Compound; Space group; System; Method; Remark; Result
Ca₃Ge; P2₁/m; -; r²SCAN; -; states at the Fermi level 0.063 per eV per atom
Sr₂Zr₃O₈; C2/m; nickel substitutional on zirconium, site 4h at 0 0.26 0.5; r2SCAN with HSE06 band edges; further charges may be stable; transition level below conduction band (-3/-4) 0.08 eV
Ir₆In₅B₂; P6̄2m; -; r²SCAN; -; "field gradient Vzz (Ir) -28.0 ×10²¹ V/m²; field gradient's asymmetry (Ir) 0.77; quadrupole coupling size (Ir) 553 MHz; highest NQR line (Ir) 303 MHz"
cadmium arsenate; P2₁/c; molybdenum substitutional on arsenic, site 4e at 0.39 0.09 0.19; r2SCAN with HSE06 band edges; further charges may be stable; transition level above valence band (+1/0) 3.47 eV